Crystal  Symmetry  System  Theory  Remark  ω_max(Γ) [1/cm]
rhombohedral Pb3HgS2Se2  R3m, No. 160  -  LDA  without LO-TO splitting  224
SrCaMgPAs  Cmc21  at 1 GPa  r2SCAN  without LO-TO splitting  347
trigonal SrBiAsO6  P312, No. 149  +1.2% biaxial strain in the (0001) plane  HSE06  without LO-TO splitting  675
trigonal Ga3AlN3As  P3m1, No. 156  -  PET-OMat-S (machine-learned potential)  without LO-TO splitting  693